r2SCAN with spin–orbit coupling predicts that conduction electrons in orthorhombic SrMgSn [Pnma, no. 62] (remark: The undoped crystal's own electrons and holes change the coefficient by 10 μV/K or more up to 10²⁰ per cm³ at 300 K, up to 10²⁰ at 600 K and up to 10²⁰ at 900 K, and the second set's often at heavier doping and lower temperature too. Those values hang on the overlap, and on giving electrons and holes the same relaxation time. r2SCAN can close a real gap. HSE06 gives these bands no gap) has a Seebeck coefficient at 300 K and a carrier concentration of 1e+18 cm⁻³ of -34 uV/K, a Seebeck coefficient at 300 K and a carrier concentration of 1e+19 cm⁻³ of -71 uV/K, a Seebeck coefficient at 300 K and a carrier concentration of 1e+20 cm⁻³ of -126 uV/K and a Seebeck coefficient at 300 K and a carrier concentration of 1e+21 cm⁻³ of -43 uV/K.
r2SCAN gives monoclinic zinc borate phosphate [Cm, no. 8] (remark: signs depend on the cell's orientation) an electro-optical coefficient r62 of 1.09 pm/V, an electro-optical coefficient r31 of -0.59 pm/V, an electro-optical coefficient r53 of -0.59 pm/V, an electro-optical coefficient r23 of -0.57 pm/V, an electro-optical coefficient r11 of 0.54 pm/V and an electro-optical coefficient r33 of -0.38 pm/V.
HSE06 with spin–orbit coupling gives conduction electrons in tetragonal NaZnP [P4/nmm, no. 129] a Seebeck coefficient at 600 K and a carrier concentration of 1e+18 cm⁻³ of -502 uV/K, a Seebeck coefficient at 600 K and a carrier concentration of 1e+19 cm⁻³ of -308 uV/K, a Seebeck coefficient at 600 K and a carrier concentration of 1e+20 cm⁻³ of -139 uV/K and a Seebeck coefficient at 600 K and a carrier concentration of 1e+21 cm⁻³ of -88 uV/K.
r2SCAN predicts that perovskite holmium scandium oxide has a wavenumber shift per unit pressure of the highest-lying mode of 4.8 cm-1/GPa, a Grüneisen constant of the highest-frequency vibration of 1.27, a lowest Grüneisen parameter among modes from 50 cm-1 upward of -0.6 and a bulk modulus (K) of 179 GPa.